Computed values

We ran r2SCAN+rVV10 on Li(110) on top of AlB2-type YSi2(10-10) and found that its work of separation is 1.96 J/m², its shortest distance across is 2.51 Å and its contact potential is -1.34 eV.
When Cr2O3(01-12) on top of Si(110), fit 2 is calculated with r2SCAN+rVV10, the work of separation is 1.94 J/m², the shortest distance across is 1.74 Å and the interface dipole is -1.09 eV.